Simulation summary

[CCSD(T)//PBE0-D3(BJ)] gas-phase reaction SiH2(CO) → SiH2 + CO (remark: not checked against measurements): enthalpy of bond dissociation at 298 K = 90.8 kJ mol⁻¹
[CCSD(T)//PBE0-D3(BJ)] the gas-phase reaction SnMe3Cl → SnMe3 + Cl: enthalpy of bond dissociation at 298 K = 411.5 kJ mol⁻¹
[ωB97M-V//PBE0-D3(BJ)] gas-phase reaction Hf(NMe2)2(OH)2 → Hf(NMe2)2(OH) + OH (remark: not checked against measurements): enthalpy of bond dissociation at 298 K = 550.6 kJ mol⁻¹, Δ_rG (298 K, 1 bar) = 508 kJ mol⁻¹, Δ_rG (500 K, 1 bar) = 479 kJ mol⁻¹, Δ_rG (700 K, 1 bar) = 451 kJ mol⁻¹
[ωB97M(2)//PBE0-D3(BJ)] gas-phase reaction Al(vinyl)3 → Al(vinyl)2 + vinyl (remark: not checked against measurements): enthalpy of bond dissociation at 298 K = 392.1 kJ mol⁻¹